First-principles data

| Formula | Space group | System | Method | Remark | Result |
|---|---|---|---|---|---|
| bixbyite In2O3 | Ia-3 | Mg on In's site next to N on O's site, charge +2, spin 1, on the In site with 6 O at a mean 2.19 Å, about C1 symmetry, nucleus: In with 5 O at 2.10 to 2.18 Å and 1 N at 2.51 Å, 2.51 Å from the atom with the most spin | PBEsol on HSE06 geometries | - | quadrupolar coupling constant C$_Q$ of ¹¹⁵In 184 MHz; Voronoi spin population of the atom 0.024 electrons |
| β-Ga$_2$O$_3$ | - | oxygen-site sulfur neighboring gallium-site indium, charge +1, spin 1/2, on the O site with 3 Ga at a mean 1.91 Å and the Ga site with 6 O at a mean 2.00 Å, about C1 symmetry, nucleus: In with 5 O at 2.06 to 2.18 Å and 1 S at 2.53 Å, part of the defect, 2.53 Å from the atom with the most spin | DFT-HSE06 | this charge is never the stable one | quadrupolar coupling constant C$_Q$ of ¹¹⁵In 115 MHz; η$_{EFG}$ 0.45; Voronoi spin population of the atom 0.040 electrons; net s-electron spin within the atom's projector augmented-wave sphere 0.003 electrons; p-orbital spin population in the atom's PAW sphere 0.013 electrons; integrated d spin density inside the atomic PAW sphere 0.014 electrons |